formula; symmetry; method; result
FrScTe₂; No. 194; HSE; computed band gap 1.65 eV
Ca₄BiSeSI; No. 119; HISS+SOC; "orientationally averaged effective hole mass (harmonic average) 0.377 m_e; arithmetic mean of the Voigt and Reuss shear moduli 26.23 GPa; VRH-averaged elastic modulus E 64.52 GPa; Γ-point frequency of the computational cell's topmost phonon branch 220.1 cm-1; Poisson's ratio from the Hill-averaged bulk and shear moduli 0.230; aggregate compressional wave velocity VP 4.196 km s⁻¹"